Simulation summary

DFT (r2SCAN) gives Al at the [1-10]-tilt Σ11 (332) symmetric grain boundary in fcc Cu (0.83 solute atoms per nm²) (remark: this method missed its lab check) a solute segregation energy from its most stable site in bulk Cu to the most favourable segregation site (negative for exothermic segregation) of -0.12 eV.